Computed values

YGaSc3N5 (Cm) was studied in HSEsol (remark: doubtful: it includes the strain energy of another functional's geometry), where its Y2Sc3N5–Ga2Sc3N5 mixing energy (C2/m endmembers as reference) equals 24.58 meV atom⁻¹.